At the DFT (r2SCAN) level, an O atom (bonded to 3 In; to 3 In and 1 Ga without the defect; 2.53 Å from the defect) at an O vacancy (charge +2; the missing O was bonded to 2 In and 2 Zn; nearest metals Zn at 2.1 Å, In at 2.3 Å, In at 2.4 Å, Zn at 2.6 Å and Ga at 3.2 Å) in amorphous InGaZnO4 (remark: not checked against measurements; a learned potential made the glass; without the cell's charged background, about 0.2 eV higher per unit of positive charge; with the core hole its sign may differ) shows an initial-state O 1s binding-energy shift (relative to its element's mean in the defect-free film) of 0.85 eV and an initial-state O 1s binding-energy shift (relative to the same atom without the defect) of 0.62 eV.

According to DFT (r2SCAN), an O atom (bonded to 1 In and 3 Zn; 3.37 Å from the defect) at an O vacancy (charge 0; the missing O was bonded to 2 In and 2 Zn; nearest metals Zn at 1.6 Å, In at 1.7 Å, In at 2.4 Å, Zn at 2.4 Å and Zn at 3.7 Å) in non-crystalline In–Ga–Zn oxide with [In]:[Ga]:[Zn] = 2:1:3 (remark: not checked against measurements; a learned potential made the glass; with the core hole its sign may differ) has an initial-state O 1s binding-energy shift (relative to its element's mean in the defect-free film) of -0.55 eV and an initial-state O 1s binding-energy shift (relative to the same atom without the defect) of -0.29 eV.

At the DFT (r2SCAN) level, an O atom (bonded to 1 In and 3 Zn; 2.46 Å from the defect) at an O vacancy (charge +2; the missing O was bonded to 2 In and 2 Zn; nearest metals In at 1.8 Å, Zn at 2.2 Å, Zn at 2.5 Å, In at 2.9 Å and Zn at 3.2 Å) in amorphous ternary oxide containing indium and zinc in a mole ratio of 1 to 5 (remark: not checked against measurements; a learned potential made the glass; without the cell's charged background, about 0.2 eV higher per unit of positive charge; with the core hole its sign may differ) shows an initial-state O 1s binding-energy shift (relative to its element's mean in the defect-free film) of -0.21 eV and an initial-state O 1s binding-energy shift (relative to the same atom without the defect) of -0.10 eV.

At the DFT (r2SCAN) level, an O atom (bonded to 3 Zn; 2.86 Å from the defect) at an O vacancy holding one H (charge +1; as H on metal; the missing O was bonded to 4 Zn; nearest metals Zn at 1.7 Å, Zn at 2.1 Å, Zn at 2.8 Å, Zn at 3.2 Å and Zn at 3.6 Å) in amorphous ternary oxide containing gallium and zinc in a mole ratio of 1 to 5 (remark: not checked against measurements; a learned potential made the glass; includes a lasting rearrangement of the glass; without the cell's charged background, about 0.2 eV higher per unit of positive charge; with the core hole its sign may differ) shows an initial-state O 1s binding-energy shift (relative to its element's mean in the defect-free film) of -0.57 eV and an initial-state O 1s binding-energy shift (relative to the same atom without the defect) of 0.35 eV.

According to DFT (r2SCAN), an O atom (bonded to 3 In and 1 Zn; to 4 In without the defect; 2.19 Å from the defect) at an O vacancy (charge +2; the missing O was bonded to 1 In and 3 Zn; nearest metals Zn at 2.0 Å, Zn at 2.2 Å, In at 2.4 Å, Zn at 2.7 Å and Zn at 3.3 Å) in amorphous ternary oxide containing indium and zinc in a mole ratio of 1 to 2 (remark: not checked against measurements; a learned potential made the glass; includes a lasting rearrangement of the glass; without the cell's charged background, about 0.2 eV higher per unit of positive charge; with the core hole its sign may differ) has an initial-state O 1s binding-energy shift (relative to its element's mean in the defect-free film) of 0.09 eV and an initial-state O 1s binding-energy shift (relative to the same atom without the defect) of -0.06 eV.

According to DFT (r2SCAN), an O atom (bonded to 1 In and 3 Zn; 2.76 Å from the defect) at interstitial H (charge -1; as H on metal; nearest metals Zn at 1.6 Å, Zn at 1.8 Å, In at 2.2 Å, Zn at 2.6 Å and Zn at 3.4 Å) in amorphous ternary oxide containing indium and zinc in a mole ratio of 1 to 3 (remark: not checked against measurements; a learned potential made the glass; usually not the lowest form at this charge; includes a lasting rearrangement of the glass; without the cell's charged background, about 0.2 eV higher per unit of positive charge; with the core hole its sign may differ) has an initial-state O 1s binding-energy shift (relative to its element's mean in the defect-free film) of -0.35 eV and an initial-state O 1s binding-energy shift (relative to the same atom without the defect) of 0.06 eV.

According to DFT (r2SCAN), an O atom (bonded to 3 In and 1 Zn; 3.42 Å from the defect) at an O vacancy (charge +2; the missing O was bonded to 2 In and 1 Ga; nearest metals In at 2.2 Å, In at 2.5 Å, Ga at 3.0 Å, Ga at 3.1 Å and In at 3.3 Å) in non-crystalline In–Ga–Zn oxide with [In]:[Ga]:[Zn] = 3:1:2 (remark: not checked against measurements; a learned potential made the glass; includes a lasting rearrangement of the glass; without the cell's charged background, about 0.2 eV higher per unit of positive charge; with the core hole its sign may differ) has an initial-state O 1s binding-energy shift (relative to its element's mean in the defect-free film) of 0.12 eV and an initial-state O 1s binding-energy shift (relative to the same atom without the defect) of 0.03 eV.

At the DFT (r2SCAN) level, an O atom (bonded to 1 In and 3 Zn; 3.73 Å from the defect) at interstitial H (charge +1; as a hydroxyl; nearest metals Ga at 2.3 Å, Zn at 2.5 Å, In at 2.5 Å, Ga at 2.6 Å and Zn at 2.9 Å) in non-crystalline In–Ga–Zn oxide with [In]:[Ga]:[Zn] = 2:1:2 (remark: not checked against measurements; a learned potential made the glass; without the cell's charged background, about 0.2 eV higher per unit of positive charge; with the core hole its sign may differ) shows an initial-state O 1s binding-energy shift (relative to its element's mean in the defect-free film) of 0.62 eV and an initial-state O 1s binding-energy shift (relative to the same atom without the defect) of 0.10 eV.

At the DFT (r2SCAN) level, an O atom (bonded to 1 Ga and 2 Zn; to 1 Ga and 3 Zn without the defect; 3.26 Å from the defect) at an O vacancy (charge +2; the missing O was bonded to 1 In, 1 Ga and 2 Zn; nearest metals Zn at 2.3 Å, Zn at 2.3 Å, Ga at 2.9 Å, Ga at 3.2 Å and In at 3.7 Å) in non-crystalline In–Ga–Zn oxide with [In]:[Ga]:[Zn] = 4:2:3 (remark: not checked against measurements; a learned potential made the glass; includes a lasting rearrangement of the glass; without the cell's charged background, about 0.2 eV higher per unit of positive charge; with the core hole its sign may differ) shows an initial-state O 1s binding-energy shift (relative to its element's mean in the defect-free film) of 0.29 eV and an initial-state O 1s binding-energy shift (relative to the same atom without the defect) of -0.18 eV.

At the DFT (r2SCAN) level, an O atom (neighbours Zn at 1.94 Å (which has 4 O), In at 2.09 Å (5 O), In at 2.10 Å (5 O)) in non-crystalline In–Ga–Zn oxide with [In]:[Ga]:[Zn] = 3:2:1 (defect-free, quenched sample 2) (remark: not checked against measurements; a learned potential made the glass) shows an initial-state O 1s binding-energy shift (relative to its element's mean in the defect-free film) of -0.30 eV.

At the DFT (r2SCAN) level, an O atom (bonded to 4 Zn; 3.16 Å from the defect) at an O vacancy (charge 0; the missing O was bonded to 1 Ga and 3 Zn; nearest metals Ga at 1.6 Å, Zn at 1.6 Å, Zn at 1.9 Å, Zn at 2.5 Å and Zn at 3.3 Å) in non-crystalline In–Ga–Zn oxide with [In]:[Ga]:[Zn] = 1:3:6 (remark: not checked against measurements; a learned potential made the glass; with the core hole its sign may differ) shows an initial-state O 1s binding-energy shift (relative to its element's mean in the defect-free film) of -0.17 eV and an initial-state O 1s binding-energy shift (relative to the same atom without the defect) of 0.14 eV.

At the DFT (r2SCAN) level, an O atom (bonded to 1 In and 3 Zn; 3.95 Å from the defect) at interstitial H (charge +1; as a hydroxyl; nearest metals Zn at 2.2 Å, Zn at 2.5 Å, In at 2.6 Å, In at 2.7 Å and Ga at 2.9 Å) in non-crystalline In–Ga–Zn oxide with [In]:[Ga]:[Zn] = 5:1:6 (remark: not checked against measurements; a learned potential made the glass; without the cell's charged background, about 0.2 eV higher per unit of positive charge; with the core hole its sign may differ) shows an initial-state O 1s binding-energy shift (relative to its element's mean in the defect-free film) of -0.12 eV and an initial-state O 1s binding-energy shift (relative to the same atom without the defect) of 0.23 eV.

According to DFT (r2SCAN), an O atom (bonded to 1 In and 2 Ga; 2.47 Å from the defect) at an O vacancy holding one H (charge -1; as H on metal; the missing O was bonded to 1 In and 2 Ga; nearest metals Zn at 1.7 Å, In at 1.8 Å, In at 2.3 Å, In at 2.4 Å and Ga at 3.5 Å) in amorphous In-Ga-Zn oxide (In:Ga:Zn = 4:1:1) (remark: not checked against measurements; a learned potential made the glass; metals trap two of the electrons, and in HSE06 such forms are almost never as stable as charge +1; without the cell's charged background, about 0.2 eV higher per unit of positive charge; with the core hole its sign may differ) has an initial-state O 1s binding-energy shift (relative to its element's mean in the defect-free film) of 0.17 eV and an initial-state O 1s binding-energy shift (relative to the same atom without the defect) of 0.03 eV.

At the DFT (r2SCAN) level, an O atom (bonded to 1 In and 2 Ga; 2.81 Å from the defect) at an O vacancy (charge +2; the missing O was bonded to 2 In and 1 Ga; nearest metals In at 2.4 Å, Ga at 2.6 Å, Ga at 2.8 Å, In at 3.0 Å and Ga at 3.2 Å) in non-crystalline In–Ga–Zn oxide with [In]:[Ga]:[Zn] = 1:2:1 (remark: not checked against measurements; a learned potential made the glass; without the cell's charged background, about 0.2 eV higher per unit of positive charge; with the core hole its sign may differ) shows an initial-state O 1s binding-energy shift (relative to its element's mean in the defect-free film) of 0.27 eV and an initial-state O 1s binding-energy shift (relative to the same atom without the defect) of 0.37 eV.

At the DFT (r2SCAN) level, an O atom (bonded to 1 In, 1 Ga and 2 Zn; 3.34 Å from the defect) at interstitial H (charge +1; as a hydroxyl; nearest metals Ga at 2.4 Å, Zn at 2.5 Å, Zn at 2.6 Å, Zn at 2.8 Å and Ga at 2.9 Å) in non-crystalline In–Ga–Zn oxide with [In]:[Ga]:[Zn] = 1:1:2 (remark: not checked against measurements; a learned potential made the glass; without the cell's charged background, about 0.2 eV higher per unit of positive charge; with the core hole its sign may differ) shows an initial-state O 1s binding-energy shift (relative to its element's mean in the defect-free film) of 0.76 eV and an initial-state O 1s binding-energy shift (relative to the same atom without the defect) of -0.04 eV.

According to DFT (r2SCAN), an O atom (bonded to 4 Ga; 3.11 Å from the defect) at an O vacancy holding two H (charge +2; as one H on metal and a hydroxyl; the missing O was bonded to 3 Ga; nearest metals Ga at 1.8 Å, Ga at 2.4 Å, Ga at 2.8 Å, Ga at 2.9 Å and Ga at 3.1 Å) in non-crystalline In–Ga–Zn oxide with [In]:[Ga]:[Zn] = 1:4:1 (remark: not checked against measurements; a learned potential made the glass; without the cell's charged background, about 0.2 eV higher per unit of positive charge; with the core hole its sign may differ) has an initial-state O 1s binding-energy shift (relative to its element's mean in the defect-free film) of 0.44 eV and an initial-state O 1s binding-energy shift (relative to the same atom without the defect) of 0.32 eV.

At the DFT (r2SCAN) level, an O atom (bonded to 1 In and 2 Ga; 2.55 Å from the defect) at interstitial H (charge +1; as a hydroxyl; nearest metals Ga at 2.6 Å, Zn at 2.6 Å, Ga at 2.6 Å, Ga at 2.9 Å and Ga at 3.3 Å) in non-crystalline In–Ga–Zn oxide with [In]:[Ga]:[Zn] = 2:3:1 (remark: not checked against measurements; a learned potential made the glass; without the cell's charged background, about 0.2 eV higher per unit of positive charge; with the core hole its sign may differ) shows an initial-state O 1s binding-energy shift (relative to its element's mean in the defect-free film) of -0.04 eV and an initial-state O 1s binding-energy shift (relative to the same atom without the defect) of 0.43 eV.

According to DFT (r2SCAN), an O atom (bonded to 1 Ga and 3 Zn; 2.46 Å from the defect) at an O vacancy holding one H (charge -1; as H on metal; the missing O was bonded to 1 In and 3 Zn; nearest metals Zn at 1.6 Å, Zn at 1.8 Å, In at 2.0 Å, Zn at 2.1 Å and Zn at 3.5 Å) in non-crystalline In–Ga–Zn oxide with [In]:[Ga]:[Zn] = 1:1:4 (remark: not checked against measurements; a learned potential made the glass; it may ionize in a larger cell; metals trap two of the electrons, and in HSE06 such forms are almost never as stable as charge +1; without the cell's charged background, about 0.2 eV higher per unit of positive charge; with the core hole its sign may differ) has an initial-state O 1s binding-energy shift (relative to its element's mean in the defect-free film) of 0.06 eV and an initial-state O 1s binding-energy shift (relative to the same atom without the defect) of -0.23 eV.

At the DFT (r2SCAN) level, an O atom (bonded to 2 Ga and 1 Zn; 2.19 Å from the defect) at an O vacancy holding one H (charge -1; as H on metal; the missing O was bonded to 2 Ga and 2 Zn; nearest metals Ga at 1.1 Å, Ga at 1.7 Å, Zn at 2.5 Å, Ga at 3.2 Å and Zn at 3.4 Å) in amorphous Ga-Zn oxide (Ga:Zn = 2:1) (remark: not checked against measurements; a learned potential made the glass; metals trap two of the electrons, and in HSE06 such forms are almost never as stable as charge +1; includes a lasting rearrangement of the glass; without the cell's charged background, about 0.2 eV higher per unit of positive charge; with the core hole its sign may differ) shows an initial-state O 1s binding-energy shift (relative to its element's mean in the defect-free film) of -0.01 eV and an initial-state O 1s binding-energy shift (relative to the same atom without the defect) of 0.27 eV.

At the DFT (r2SCAN) level, an O atom (bonded to 2 In and 2 Zn; 3.12 Å from the defect) at interstitial H (charge +1; as a hydroxyl; nearest metals In at 2.5 Å, In at 2.7 Å, Zn at 2.8 Å, In at 2.9 Å and In at 3.0 Å) in non-crystalline In–Ga–Zn oxide with [In]:[Ga]:[Zn] = 5:1:3 (remark: not checked against measurements; a learned potential made the glass; without the cell's charged background, about 0.2 eV higher per unit of positive charge; with the core hole its sign may differ) shows an initial-state O 1s binding-energy shift (relative to its element's mean in the defect-free film) of 0.40 eV and an initial-state O 1s binding-energy shift (relative to the same atom without the defect) of 0.15 eV.

According to DFT (r2SCAN), an O atom (bonded to 1 In and 2 Ga; 2.80 Å from the defect) at an O vacancy holding one H (charge +1; as H on metal; the missing O was bonded to 1 In and 2 Ga; nearest metals Ga at 1.7 Å, In at 2.2 Å, Ga at 2.4 Å, Ga at 2.7 Å and Ga at 3.5 Å) in amorphous ternary oxide containing indium and gallium in a mole ratio of 3 to 1 (remark: not checked against measurements; a learned potential made the glass; without the cell's charged background, about 0.2 eV higher per unit of positive charge; with the core hole its sign may differ) has an initial-state O 1s binding-energy shift (relative to its element's mean in the defect-free film) of 0.36 eV and an initial-state O 1s binding-energy shift (relative to the same atom without the defect) of 0.24 eV.

According to DFT (r2SCAN), an O atom (bonded to 4 Zn; 2.78 Å from the defect) at an O vacancy holding one H (charge -1; as H on metal; the missing O was bonded to 1 Ga and 3 Zn; nearest metals Zn at 1.5 Å, Zn at 1.6 Å, Zn at 1.8 Å, Zn at 2.0 Å and Zn at 3.3 Å) in amorphous ternary oxide containing gallium and zinc in a mole ratio of 1 to 2 (remark: not checked against measurements; a learned potential made the glass; metals trap two of the electrons, and in HSE06 such forms are almost never as stable as charge +1; without the cell's charged background, about 0.2 eV higher per unit of positive charge; with the core hole its sign may differ) has an initial-state O 1s binding-energy shift (relative to its element's mean in the defect-free film) of -0.31 eV and an initial-state O 1s binding-energy shift (relative to the same atom without the defect) of 0.13 eV.

At the DFT (r2SCAN) level, an O atom (bonded to 1 Ga and 3 Zn; 2.93 Å from the defect) at interstitial H (charge -1; as H on metal; nearest metals Zn at 1.7 Å, Zn at 1.9 Å, Zn at 2.3 Å, Zn at 2.8 Å and Zn at 3.0 Å) in amorphous ternary oxide containing gallium and zinc in a mole ratio of 1 to 1 (remark: not checked against measurements; a learned potential made the glass; usually not the lowest form at this charge; includes a lasting rearrangement of the glass; without the cell's charged background, about 0.2 eV higher per unit of positive charge; with the core hole its sign may differ) shows an initial-state O 1s binding-energy shift (relative to its element's mean in the defect-free film) of -0.43 eV and an initial-state O 1s binding-energy shift (relative to the same atom without the defect) of 0.07 eV.

According to DFT (r2SCAN), an O atom (bonded to 3 In and 1 Ga; 3.21 Å from the defect) at interstitial H (charge -1; as a hydroxyl; nearest metals Ga at 2.5 Å, In at 2.7 Å, Ga at 2.8 Å, In at 3.1 Å and Ga at 3.3 Å) in amorphous In-Ga oxide (In:Ga = 1:1) (remark: not checked against measurements; a learned potential made the glass; it may ionize in a larger cell; metals trap two of the electrons, and in HSE06 such forms are almost never as stable as charge +1; includes a lasting rearrangement of the glass; without the cell's charged background, about 0.2 eV higher per unit of positive charge; with the core hole its sign may differ) has an initial-state O 1s binding-energy shift (relative to its element's mean in the defect-free film) of 0.07 eV and an initial-state O 1s binding-energy shift (relative to the same atom without the defect) of -0.48 eV.

At the DFT (r2SCAN) level, an O atom (bonded to 3 In and 1 Ga; 3.73 Å from the defect) at interstitial H (charge -1; as a hydroxyl; nearest metals In at 2.6 Å, In at 2.6 Å, In at 2.7 Å, Ga at 2.8 Å and In at 2.8 Å) in non-crystalline In–Ga–Zn oxide with [In]:[Ga]:[Zn] = 2:2:1 (remark: not checked against measurements; a learned potential made the glass; it may ionize in a larger cell; metals trap two of the electrons, and in HSE06 such forms are almost never as stable as charge +1; without the cell's charged background, about 0.2 eV higher per unit of positive charge; with the core hole its sign may differ) shows an initial-state O 1s binding-energy shift (relative to its element's mean in the defect-free film) of 0.01 eV and an initial-state O 1s binding-energy shift (relative to the same atom without the defect) of 0.22 eV.